{"compound": "the gas-phase dissociation InCl2(iPr-amd) → InCl(iPr-amd) + Cl", "system": "iPr-amd: N,N'-diisopropylacetamidinato", "method": "PBE0-D3(BJ)//ωB97X-D3(BJ)", "remark": "not checked against measurements", "bond dissociation energy D_0 [eV]": 4.03}
{"compound": "the gas-phase dissociation NbF5(NMe3) → NbF5 + NMe3", "method": "r2SCAN-D4//ωB97X-D3(BJ)", "remark": "not checked against measurements", "bond dissociation energy D_0 [eV]": 1.24}
{"compound": "gas-phase Cr(C6H6)(CO)2 fragmentation yielding Cr(CO)2 and C6H6", "method": "PBE0-D3(BJ)//ωB97X-D3(BJ)", "remark": "not checked against measurements; a ground state's spin is unsure", "bond dissociation energy D_0 [eV]": 1.95}
{"compound": "gas-phase YCl2(NiPr2) fragmentation yielding YCl2 and NiPr2", "method": "r2SCAN-D4//ωB97X-D3(BJ)", "remark": "not checked against measurements", "bond dissociation energy D_0 [eV]": 3.74}
{"compound": "gas-phase dissociation LaCl3(NMe3) → LaCl2(NMe3) + Cl", "method": "r2SCAN-D4//ωB97X-D3(BJ)", "remark": "not checked against measurements", "bond dissociation energy D_0 [eV]": 5.60}
{"compound": "gas-phase dissociation InMe2(OAc) → InMe(OAc) + CH3", "method": "CCSD(T)//ωB97X-D3(BJ)", "remark": "not checked against measurements", "bond dissociation energy D_0 [eV]": 2.80}
{"compound": "gas-phase dissociation GaMe2(hmds) → GaMe(hmds) + CH3", "system": "hmds: bis(trimethylsilyl)amido", "method": "B2GP-PLYP-D3(BJ)//ωB97X-D3(BJ)", "remark": "not checked against measurements", "bond dissociation energy D_0 [eV]": 3.18}
{"compound": "gas-phase dissociation NbCl4(OiPr) → NbCl4 + OiPr", "method": "PBE0-D3(BJ)//ωB97X-D3(BJ)", "remark": "not checked against measurements", "bond dissociation energy D_0 [eV]": 3.28}
{"compound": "gas-phase dissociation CrO2Et2 → Cr(O)Et2 + O", "method": "r2SCAN-D4//ωB97X-D3(BJ)", "remark": "not checked against measurements; the double hybrid and the other functionals disagree", "bond dissociation energy D_0 [eV]": 5.89}
{"compound": "dissociation of TaCl4Br into TaCl4 and Br in the gas phase", "method": "CCSD(T)//ωB97X-D3(BJ)", "remark": "not checked against measurements", "bond dissociation energy D_0 [eV]": 2.91}
{"compound": "gas-phase dissociation Mg(iPr)2 → Mg(iPr) + iPr", "method": "CCSD(T)//ωB97X-D3(BJ)", "remark": "not checked against measurements", "bond dissociation energy D_0 [eV]": 2.15}
{"compound": "gas-phase Mn(NH2)(CO)3 fragmentation yielding Mn(NH2)(CO)2 and CO", "method": "B2GP-PLYP-D3(BJ)//ωB97X-D3(BJ)", "remark": "not checked against measurements; a ground state's spin is unsure; spin-contaminated", "bond dissociation energy D_0 [eV]": 2.26}
{"compound": "the gas-phase dissociation LaPhCl2 → LaPhCl + Cl", "method": "B2GP-PLYP-D3(BJ)//ωB97X-D3(BJ)", "remark": "not checked against measurements", "bond dissociation energy D_0 [eV]": 5.33}
{"compound": "gas-phase dissociation CoH(iPr-amd) → Co(iPr-amd) + H", "system": "iPr-amd: N,N'-diisopropylacetamidinato", "method": "PBE0-D3(BJ)//ωB97X-D3(BJ)", "remark": "not checked against measurements", "bond dissociation energy D_0 [eV]": 3.07}
{"compound": "the gas-phase dissociation SiMe3(hfac) → SiMe3 + hfac", "system": "hfac: hexafluoroacetylacetonato", "method": "ωB97M-V//ωB97X-D3(BJ)", "remark": "not checked against measurements", "bond dissociation energy D_0 [eV]": 4.71}
{"compound": "gas-phase dissociation Cr(CO)4(CNMe) → Cr(CO)4 + CNMe", "system": "CNMe: methyl isocyanide", "method": "r2SCAN-D4//ωB97X-D3(BJ)", "remark": "not checked against measurements", "bond dissociation energy D_0 [eV]": 2.03}